First-principles data

F-bearing a-Al2O3 + 1.8 HF(ads)/nm² in a rearranged geometry, simulation cell with a 1.11 nm² cross-section parallel to the surface by r2SCAN+rVV10 (remark: a rebuilt layer, which a real surface needn't reach; one patch of a glass that a learned potential made) => number of broken back bonds per cell 2
reaction Ir(C2H4)2Cp(g) + 1/2 H2(g) → Ir(s) + CpH(g) + 2 C2H4(g) by rev-vdW-DF2 (remark: this method missed its lab check, putting depositions too far uphill) => ΔE_elec of reaction -0.08 eV, Gibbs free energy of reaction at 200 °C and 1 bar partial pressure of each gas -1.34 eV, Gibbs free energy of reaction at 300 °C and 1 bar partial pressure of each gas -1.60 eV, Gibbs free energy of reaction at 400 °C and 1 bar partial pressure of each gas -1.84 eV
amorphous InGaZnO4 with 6.9 OH per nm², surface Ga atom (bonded to 4 O, and to O of the adsorbate; 2.7 Å below the adsorbate-free surface's top heavy atom) beside the adsorbed product of the step O-MoO2Cl* + H2O → O-MoO2(OH)* + HCl (earlier: MoO2Cl2 binds at O-H and loses Cl as HCl), coverage 0.86 per nm² by HSE06 ΔSCF on r2SCAN+rVV10 geometries (remark: its lab check passed, but had no case like this; one small patch, and a learned potential made the glass; the surface is metastable, as it has a lower form; its calibration, in a metal, may not carry over; the product may have lower forms) => E_B(Ga 2p3/2) (adsorbate-free surface E_vac = 0, calibrated to one experimental line) 1122.28 eV
Ga_Zn at the 180° (21-30) domain wall in wurtzite ZnO, IDB*-type boundary kinked every 2½ cells, advancing by displacement of its kinks, defect in the +1 charge state, 89 Å² of wall per defect by HSE06 on r2SCAN+rVV10 geometries (remark: not checked against measurements) => E_b of the pristine domain wall (same wall area) 0.486 eV
polar orthorhombic (Pca21) HfO2 with Ga on 12.5% of the cation sites and Ta on 12.5% of the cation sites, stress-free, one quasi-random Hf24Ga4Ta4O64 cell by DFT (LDA) (remark: not checked against measurements) => average high-frequency dielectric constant ε_∞ 5.26
the gas-phase dissociative electron attachment e⁻ + MoOFCl → MoOF + Cl⁻ by r2SCAN-D4//ωB97X-D3(BJ) (remark: not checked against measurements) => thermochemical onset at 0 K 0.83 eV
one Mn atom on free-standing pristine monolayer 1H-WS2 by RPBE on r2SCAN+rVV10 geometries (remark: the same calculation in r2SCAN+rVV10 missed its lab check) => E_bind at the most favourable binding site, free-atom reference, positive when bound -0.05 eV, energy of the transition state for crossing the sheet, with the free atom as zero 2.54 eV
CoSi2(111)-Si surface carrying an atomic N adlayer, 1.12 nm² of surface per periodic cell by RPBE//rev-vdW-DF2 (remark: not checked against measurements; the surface itself rearranges; lies above a mixture of thinner and denser layers in rev-vdW-DF2) => average formation energy per adsorbate at a coverage of 3.6 nm⁻², relative to gas-phase N2 0.56 eV